orthorhombic AgAsS (No. 62) by r2SCAN -> density 5.08 g/cm³, energy above competing phases 17 meV/atom, cohesive energy 3.02 eV/atom
monoclinic RbTlVO3 (No. 11) by r2SCAN+U -> density 5.33 g/cm³, energy above competing phases 85 meV/atom
tetragonal SiCO4 (No. 82) by rev-vdW-DF2 -> density 2.77 g/cm³, energy above competing phases 224 meV/atom
Be2SiO4 (P-42m) by r2SCAN -> density 3.13 g/cm³, energy above competing phases 151 meV/atom, cohesive energy 6.24 eV/atom [experiment: Be2SiO4 (phenacite, R-3): density 2.96 g/cm³ (298 K, X-ray diffraction)]